Calculated properties

Q: What does r2SCAN+rVV10 give for Tl2Y2PaSe6 in No. 12?
A: The other spins edge below the valence band top is 1.10 eV and the other spins edge above the conduction band bottom is 0.20 eV.

Task: estimate the r²SCAN result for IrZnGe2 in No. 63.
Answer: interband ε2 (3 eV) 18 and interband ε2 (5 eV) 13